## Yb₂ScTaO₆ (P1̄)
r²SCAN results
net magnetization: 0.00 μB/atom

## OsSbTe (P2₁/c)
r2SCAN+rVV10 results
modulus of rigidity (G): 89 GPa
E: 218 GPa

## trirutile-type MnSb₂O₆, ion: Cu, by: interstitial, directions: 1
HSE06 (on a learned potential's structures, which DFT didn't relax again where its forces were small, with any size correction from that potential's own relaxations, and in HSE06's lattice) results
HSE06 migration barrier of interstitial Cu along the lowest-energy path: 1.14 eV

## Ag₂Nb₂WO₈F₂ (Pc)
r²SCAN results
calculated E_g: 1.80 eV

## LaBi₁₅W₈O₄₈ (P1)
HSE06 results
calculated E_g: 3.18 eV

## Fe₆RuRh (Pmma)
r²SCAN results
bulk modulus K: 196 GPa

## W₂C (Pnnm)
r²SCAN results
calculated E_g: 0.00 eV
experimental value: W2C (orthorhombic, Pbcn): band gap = 0 eV (metallic, no gap)

## AlV₂Se₄ (P2₁/m)
r2SCAN+rVV10 results
signed distance to the hull of all other phases (positive above): 29 meV atom⁻¹
DOS at E_F: 0.28 per eV per atom